Computed values

With r2SCAN+U, we obtain for monoclinic CaMn3O14P4 (P2_1/c) an electron effective mass m* of 0.52 m_e.